First-principles data

compound & space group & system & functional & remark & result \\
\hline
SiClF adsorbed on Si/Ti-terminated Ti5Si3(0001) & - & - & rev-vdW-DF2 & the program warned about an electronic state & net Bader charge on the adsorbate -0.99 e; work function change on adsorption (one adsorbate per 1.44 nm²) 0.19 eV; highest harmonic wavenumber of the adsorbate 561 cm-1 \\
pristine Mo(110) & - & dicarbonyl(methylcyclopentadienyl)(nitrosyl)molybdenum adsorbed on a full inhibitor layer of acetic acid (bound by AcOH → C2H3O* + O* + ½ H2; 3.9 per nm²), surface cell area 1.54 nm² & transition-state theory on r2SCAN+rVV10 & not checked against measurements; with estimated vibrations & Arrhenius activation energy of molecular desorption (250 °C) 0.68 eV; log10 of the prefactor of molecular desorption in s⁻¹ (250 °C) 17.9; log10 of the rate constant of molecular desorption in s⁻¹ (150 °C) 9.8; log10 of the rate constant of molecular desorption in s⁻¹ (250 °C) 11.4; log10 of the rate constant of molecular desorption in s⁻¹ (350 °C) 12.4 \\
Tc–Pd pair (neutral atoms, isolated) & - & most stable electronic state found within the spin-unrestricted approach & scalar-relativistic r2SCAN & - & expectation value of S² (0.3 Å apart) 0.75; expectation value of S² (0.35 Å apart) 3.76; expectation value of S² (0.4 Å apart) 0.79; expectation value of S² (0.45 Å apart) 3.90; expectation value of S² (0.5 Å apart) 8.80; expectation value of S² (0.6 Å apart) 4.17 \\
Ca–Ag pair (neutral atoms, isolated) & - & energetically lowest electronic state obtained & scalar-relativistic r2SCAN & - & energy of the next electron configuration found above the lowest (1.5 Å apart) 0.01 eV; energy of the next electron configuration found above the lowest (1.6 Å apart) 0.18 eV; energy of the next electron configuration found above the lowest (1.8 Å apart) 0.50 eV; energy of the next electron configuration found above the lowest (2 Å apart) 0.76 eV \\
clean RuAl(110) surface & - & surface Al atom (bonded to 6 Ru and 2 Al, and to F of the adsorbate; 0.2 Å above the adsorbate-free surface's top heavy atom; one of 2 alike) beside intact adsorbed SiF4, coverage 1.00 × 10¹⁴ cm⁻² & RPBE ΔSCF on r2SCAN+rVV10 geometries & its lab check passed, but had no case like this; partly dissociated, with a bond stretched by over 18%; its calibration, in a metal, may not carry over; at best metastable, as a reacted form is lower & core-level Al 2p3/2 binding energy (from the Fermi level, calibrated to one measured line) 72.44 eV \\
SiH₃SiH₂SiH₂* → SiH₃SiH₂* + SiH₂* on the Si-terminated TiSi(210) surface (b < c < a) & - & - & rev-vdW-DF2 & - & Si-Si distance in the transition state (breaking bond) 3.42 Å; magnitude of the transition state's imaginary frequency (rigid slab) 96 cm-1; net Bader charge on the adsorbate in the transition state -0.95 e; zero-point correction to the forward barrier -0.05 eV \\
unmodified (1̄11) face of monoclinic-phase HfO₂ & - & reaction Hf* + 2 Al(C2H5)3(g) → [2 Al in Hf's place, with 2 C2H5 adsorbed]* + Hf(C2H5)4(g) at a top Hf atom (originally bonded to 6 O), 1.31 nm² supercell & r2SCAN+rVV10 & not checked against measurements; a state may be metastable & reaction energy of the conversion -0.88 eV \\
ZrO2 & Pca21 & N on O's site, on the 4a site with 3 Zr + 1 O neighbours at a mean 2.23 Å & DD-RSH-CAM & a further charge may be stable; this method missed its lab check & lowest stable charge -1 e \\
amorphous Si3N4 with 4.3 NH2 and 4.3 NH per nm² & - & MoCl5 adsorbed on a full inhibitor layer of butylamine (bound by BuNH2 → C4H11N*; 1.7 per nm²), 1.16 nm² cell & transition-state theory on optB88-vdW//r2SCAN+rVV10 & not checked against measurements; one patch of a glass that a learned potential made; the slab has a lower form; with estimated vibrations & Arrhenius activation energy of molecular desorption (400 °C) 2.27 eV; log10 of the rate constant of molecular desorption in s⁻¹ (250 °C) -2.8; log10 of the rate constant of molecular desorption in s⁻¹ (400 °C) 2.1; log10 of the rate constant of molecular desorption in s⁻¹ (550 °C) 5.2 \\
Rh & Fm-3m & free-standing 2.28 nm thick (100) film, 12 atomic layers & RPBE on rescaled r2SCAN geometries & - & density of states at the Fermi level 1.57 states/(eV atom) \\
bare W(110) surface & - & C atom (in CO; bonded to O, and to 3 W of the surface) of reacted tricarbonyl(2,3-dimethylbutadiene)ruthenium (split into C8H10O2Ru (on W) and CO (on W)), coverage 0.88 × 10¹⁴ cm⁻² & r2SCAN ΔSCF on r2SCAN+rVV10 geometries & its lab check passed, but had no case like this; other products may be lower & core-level C 1s binding energy (from the Fermi level, calibrated to one measured line) 285.26 eV \\
chlorine incorporated in place of oxygen in an amorphous oxide of In, Ga and Zn in the atomic ratio 1:4:1 & - & relative to half a molecule each of Cl₂ and O₂, electron chemical potential at the CBM, O site originally bonded to Ga at 1.88, 1.89 and 2.00 Å & hybrid DFT (HSE06) & a learned potential made the glass; not checked against measurements; one site in one model; may include the glass's own relaxation; the ion has left its site, so it's more like an interstitial near a neutral vacancy; includes a lasting rearrangement of the glass & formation energy (charge -1) 3.17 eV \\